Calculated properties

When TmAl3 (Pm-3m) is calculated with DFT (r2SCAN), the pressure dependence ∂νi/∂P of the highest-frequency vibration is 5.6 cm-1/GPa, the mode Grüneisen parameter γ(ω_max) is 1.68, the lowest mode Grüneisen constant from 50 cm-1 upwards is 1.49 and the K0 is 87 GPa.

When SrTa2O6 (strontium metatantalate) (P4/mmm) is calculated with DFT (r2SCAN), the pressure dependence ∂νi/∂P of the highest-frequency vibration is 7.2 cm-1/GPa, the mode Grüneisen parameter γ(ω_max) is 1.72, the lowest mode Grüneisen constant from 50 cm-1 upwards is -2.29 and the K0 is 217 GPa.